First-principles data

Compound; Symmetry; System; Method; Remark; Result; experiment
ordered AlP₀.₅As₀.₅; P4̄m2, #115; -; DFT-PBE; -; θD from elastic constants 453.9 K; -
ZrTiNb2N4; C2/m; +1% uniaxial strain along [100]; DFT-PBE; -; "average DOS within approximately ±0.2 eV of the Fermi level 0.357 states/eV per atom; ΔE vs. the undeformed cell 1.098 meV per atom; applied uniaxial stress (σ > 0 for tension) 3.208 GPa"; -
Ta₂CSi; Pmm2, #25; -; PET-MAD-S 1.6 (machine-learned potential); without LO-TO splitting; highest Γ-point phonon frequency 549 cm^-1; -
YScGa2N4; R-3m; -; DFT-PBEsol; -; θD from elastic constants 516.8 K; -
ordered In₀.₅Al₀.₅As₀.₇₅Sb₀.₂₅; Pm, #6; -; DFT (r2SCAN); -; formation enthalpy -0.42 eV atom⁻¹; -
wurtzite MgS; P63mc; -1.6% biaxial strain in the (0001) plane; DFT-PBEsol; -; low-frequency dielectric constant 6.6; unstrained MgS (rock salt, Fm-3m): static permittivity = 11
α-Sr3P2O8; R-3m; +0.8% biaxial strain in the (0001) plane; MACE-MPA-0 (machine-learned potential); -; "ΔE vs. the undeformed cell 0.881 meV per atom; mean in-plane stress σ∥ (positive = tensile) 1.318 GPa"; -
ordered Ge₁.₅Si₁.₅N₄; C2, #5; -; DFT-PBEsol; -; "lowest zone-centre optic mode frequency (negative when imaginary) 177.8 cm^-1; mean electronic dielectric constant ε∞ 5.237"; -
ordered ZnS₀.₅Se₀.₅; P3m1, #156; (0001) biaxial strain, ε = +3%; DFT-PBEsol; -; "ΔE vs. the undeformed cell 15.08 meV per atom; mean in-plane stress σ∥ (positive = tensile) 3.865 GPa"; -
ordered Cd₀.₅Mg₀.₅S; P6̄m2, #187; -; rev-vdW-DF2; -; volume 26.6 Å³/atom; -
ScLiSn; F4̄3m, #216; -; DFT-PBE; -; formation enthalpy -0.35 eV atom⁻¹; -
VCo₂NiSi₂; Pmc2₁, #26; (001) biaxial strain, ε = +2.4%; DFT (r2SCAN); -; computed band gap 0.00 eV; -
LiInSe2; P-4m2; -; MACE-MPA-0+D3(BJ) (machine-learned potential); -; incompressibility 38 GPa; -
titanium(III) phosphate (TiPO₄); Cmcm, #63; (010) biaxial strain, ε = +0.5%; DFT (r2SCAN); doubtful; average DOS within approximately ±0.4 eV of the Fermi level 0.211 states/eV per atom; -
Ta2SiTe2; -; sheet; DFT (LDA); -; average DOS within approximately ±0.2 eV of the Fermi level 0.286 states/eV per atom; -
carbon (C); -; sheet, ε_biax = -0.5% in plane; CHGNet 0.3.0 (machine-learned potential); -; "ΔE vs. the undeformed cell 1.561 meV per atom; average in-plane stress (tensile positive) -1.997 N/m"; -